Simulation summary

formula & symmetry & method & remark & formation enthalpy [eV per atom] \\
\hline
FeCo$_3$ & P4/mmm, No. 123 & DFT (r2SCAN) & - & -0.13 \\
Pd$_2$AuCuSn$_4$ & P-3m1, No. 164 & mBEEF & - & -0.41 \\
Co$_2$PtCu & Pmmm, No. 47 & PET-OMat-S (machine-learned potential) & - & 0.03 \\
TiIr$_2$Ga & I4/mmm, No. 139 & hybrid DFT (HSE06) & - & -1.01 \\
HfV$_2$TiN$_2$ & Pm, No. 6 & WC & doubtful: it includes the strain energy of another functional's geometry & -1.13 \\
MnFe$_2$PdCo$_2$ & P4mm, No. 99 & DFT (PBEsol) & - & 0.00 \\
Fr$_3$HCl$_2$ & P-3m1, No. 164 & DFT (PBEsol) & - & -1.32 \\
Ru$_3$Rh$_4$Co & Amm2, No. 38 & DFT (r2SCAN) & - & 0.09 \\
MoW$_3$Te$_8$ & P-1, No. 2 & optB88-vdW & doubtful: it includes the strain energy of another functional's geometry & -0.09 \\
Ti$_3$Co$_2$RuSi$_3$ & Cm, No. 8 & DFT (r2SCAN) & - & -0.35 \\
Cd$_2$SbPO$_6$ & Cmcm, No. 63 & BEEF-vdW & doubtful: it includes the strain energy of another functional's geometry & -1.66 \\
K$_2$IrBr$_5$ & P4/mmm, No. 123 & DFT (PBEsol) & - & -1.07 \\
MgHg$_2$S$_2$Se & Cmc2$_1$, No. 36 & SOGGA11 & - & -0.54 \\
PtRhNiAl3 & P4mm & r2SCAN+rVV10 & - & -0.92 \\
RbTl$_2$TaSe$_4$ & I-42m, No. 121 & DFT (PBEsol) & - & -0.70 \\
LaErLi$_2$Si$_2$ & P-3m1, No. 164 & PET-OMat-S (machine-learned potential) & - & -0.56 \\
NpCo$_2$Si$_2$ & I4/mmm, No. 139 & DFT-LDA & not the ground state & -0.47 \\
CaPt$_4$Ag & F-43m, No. 216 & DFT (PBEsol) & - & -0.50 \\
TiTlBr$_6$ & R-3, No. 148 & hybrid DFT (HSE06) & doubtful: it includes the strain energy of another functional's geometry & -1.02 \\
BaAgGa$_2$ & Cmcm, No. 63 & PET-OMAD-S (machine-learned potential) & - & -0.34 \\
Zr$_3$Si$_5$C$_8$ & P3m1, No. 156 & hybrid DFT (HSE06) & doubtful: it includes the strain energy of another functional's geometry & -0.05 \\
Hf2MgC & Cmcm & DFT (r2SCAN) & - & -0.58 \\
Pb$_2$AgCuS$_2$F$_2$ & P-4m2, No. 115 & LAK & - & -1.30 \\
In4GeSb2Te & I-42m & DFT (PBEsol) & - & -0.08 \\